Computed values

P-substituted 2H-MoSe2 (P63/mmc, 1% of Se replaced, N_P = 3.2×10²⁰ cm⁻³), bulk layered crystal, periodic array of neutral dopants, at the undoped r2SCAN+rVV10 lattice, no spin-orbit coupling by TASK on r²SCAN+rVV10 geometries (remark: not checked against measurements) → energy of the conduction valley at 0.25 of the way from K to H relative to the band edge (undoped host) 0.032 eV, change on doping in the energy of the conduction valley at 0.25 of the way from K to H relative to the band edge -0.010 eV, depth of the valence valley at K below the valence band edge (undoped host) 0.330 eV, change on doping in the depth of the valence valley at K below the valence band edge 0.029 eV
2H-WS2 (P63/mmc) with F on 6.25% of the S sites (2.3×10²¹ cm⁻³), bulk layered crystal, periodic array of neutral dopants, at the undoped r2SCAN+rVV10 lattice, site symmetry m, no spin-orbit coupling by r²SCAN on r²SCAN+rVV10 geometries (remark: not checked against measurements; another form is close in energy, and other methods may prefer it) → energy of the conduction valley at 0.25 of the way from K to H relative to the band edge (undoped host) 0.169 eV, change on doping in the energy of the conduction valley at 0.25 of the way from K to H relative to the band edge -0.003 eV
2H-WS2 (P63/mmc) with Ti on 4.17% of the W sites (7.7×10²⁰ cm⁻³), bulk layered crystal, periodic array of neutral dopants, at the undoped r2SCAN+rVV10 lattice, no spin-orbit coupling by LAK on r²SCAN+rVV10 geometries (remark: not checked against measurements; its carriers just fill a band of the ordered array, and might be free in a random alloy) → energy of the conduction valley at 0.25 of the way from K to H relative to the band edge (undoped host) 0.163 eV, change on doping in the energy of the conduction valley at 0.25 of the way from K to H relative to the band edge 0.011 eV